Computed values

- Al$_{2}$Ac (#191): r2SCAN formation energy -0.47 eV/atom
- IrNiGe$_{2}$ (#4): r2SCAN+rVV10 formation energy -0.14 eV/atom
- Ca$_{15}$GeSe$_{6}$S$_{10}$ (#229): r2SCAN+rVV10 formation energy -2.28 eV/atom
- Pt$_{9}$Si$_{2}$As$_{6}$ (#225): r2SCAN+rVV10 formation energy -0.35 eV/atom
- LaWO4 (Cmc21): r2SCAN formation energy -2.96 eV/atom
- Na2TiO3 (Cc): r2SCAN formation energy -2.61 eV/atom [observed: Na2TiO3 (phase not stated): formation enthalpy -1591.2 kJ/mol (298 K)]
- Sn$_{3}$Cu$_{4}$Ni$_{7}$Sb$_{5}$ (#38): r2SCAN formation energy -0.10 eV/atom
- KSiH$_{3}$S (#12): HSE06 formation energy -0.50 eV/atom
- TcW$_{7}$Mg$_{23}$AgO$_{48}$ (#1): r2SCANh formation energy -2.59 eV/atom
- CaZn7Co15GaS32 (R3m): r2SCAN formation energy -0.67 eV/atom
- PtBe$_{11}$Se$_{12}$ (#43): r2SCAN formation energy -0.45 eV/atom
- Rh$_{2}$TiScSbTe (#115): r2SCAN formation energy -1.05 eV/atom
- Zn$_{2}$MgO$_{3}$ (#36): r2SCAN+rVV10 formation energy -2.08 eV/atom
- SrCeAs$_{2}$O$_{8}$ (#119): r2SCAN formation energy -2.37 eV/atom
- InScP$_{2}$ (#156): r2SCAN+rVV10 formation energy -0.79 eV/atom
- Sr3Ge7Si5O27 (P1): HSE06 formation energy -2.38 eV/atom
- SnCoPa (#216): r2SCANh formation energy -0.39 eV/atom
- Be$_{3}$Cu$_{2}$Ni$_{4}$Si$_{3}$ (#4): r2SCAN formation energy -0.34 eV/atom
- ThSc$_{2}$CsAsTe$_{3}$ (#164): r2SCAN formation energy -1.46 eV/atom
- TiFeBa$_{2}$O$_{6}$ (#139): r2SCAN formation energy -2.78 eV/atom
- MoBiO$_{4}$Cl (#11): r2SCAN+D4 formation energy -1.76 eV/atom
- SiO$_{2}$ (silicon(IV) oxide) (#36): r2SCAN formation energy -3.01 eV/atom [observed: SiO2 (amorphous, glass): formation enthalpy -903.49 kJ/mol]
- Cd$_{4}$Ca$_{7}$As$_{4}$Te$_{5}$ (#166): r2SCAN+rVV10 formation energy -1.33 eV/atom
- Ga$_{2}$ZnRu (#225): r2SCAN formation energy 0.04 eV/atom
- Al$_{3}$Cu (#123): r2SCAN formation energy -0.09 eV/atom
- ZrSc$_{2}$Ge$_{3}$ (#63): r2SCAN formation energy -0.89 eV/atom
- Tc$_{3}$ReO (#164): r2SCAN formation energy -0.49 eV/atom
- Hg3InAs3Se9 (I222): r2SCAN+rVV10 formation energy -0.23 eV/atom
- Fe$_{4}$Sm$_{3}$Ge$_{13}$ (#131): r2SCAN formation energy -0.21 eV/atom
- Ag$_{2}$Na$_{4}$Se (#122): r2SCAN+rVV10 formation energy -0.31 eV/atom
- Al$_{9}$Ba$_{2}$ (#63): revTPSS formation energy -0.18 eV/atom
- PdCu2Sn2 (I4/mmm): r2SCAN+rVV10 formation energy -0.01 eV/atom